1. the reaction Ir(hfac)* + H* → Ir* + Hhfac* on Ir(211), Hhfac: hexafluoroacetylacetone (enol), hfac: hexafluoroacetylacetonate: rev-vdW-DF2 (remark: this method missed its lab check; the saddle is only one stage's, and another may be higher; DFT didn't follow the whole path) activation barrier from reactants adsorbed at infinite separation 1.69 eV
2. the reaction H2O* + I* → HI* + OH* on Mo(111): RPBE//rev-vdW-DF2 activation barrier from reactants adsorbed at infinite separation 1.57 eV
3. surface reaction TiBr$_{2}$(ads) + H(ads) → TiBr(ads) + HBr(ads) on γ-TiAl(110), Al-terminated: optB88-vdW//rev-vdW-DF2 (remark: the same calculation in rev-vdW-DF2 missed its lab check) activation barrier from reactants adsorbed at infinite separation 2.52 eV
4. BCl(a) + H(a) → HCl(a) + B(a) on Ru(0001): r2SCAN+rVV10//rev-vdW-DF2 (remark: the same calculation in rev-vdW-DF2 missed its lab check; only an estimate, as no saddle converged) activation barrier from reactants adsorbed at infinite separation 2.13 eV
5. conversion of adsorbed CH$_{2}$CHCCH$_{2}$ and adsorbed oxygen into adsorbed CH$_{2}$CHCCH and adsorbed OH on Rh(211): optB88-vdW//rev-vdW-DF2 (remark: the same calculation in rev-vdW-DF2 missed its lab check) activation barrier from reactants adsorbed at infinite separation 0.99 eV
6. acac(ads) + NH$_{3}$(ads) → Hacac(ads) + NH$_{2}$(ads) on Ni(111), Hacac: acetylacetone (enol), acac: acetylacetonate: r2SCAN+rVV10//rev-vdW-DF2 (remark: the same calculation in rev-vdW-DF2 missed its lab check) activation barrier from reactants adsorbed at infinite separation 0.98 eV
7. step in which adsorbed TiI4 and adsorbed SiH3 react to give adsorbed TiI3 and adsorbed SiH3I on Si-terminated C54-TiSi2(111): RPBE//rev-vdW-DF2 activation barrier from reactants adsorbed at infinite separation 0.63 eV
8. TiBr$_{4}$* + H* → TiBr$_{3}$* + HBr* on the Si-terminated TiSi(210) surface (b < c < a): optB88-vdW//rev-vdW-DF2 (remark: the same calculation in rev-vdW-DF2 missed its lab check; the barrier may be too low, as DFT didn't follow the whole path) activation barrier from reactants adsorbed at infinite separation 1.73 eV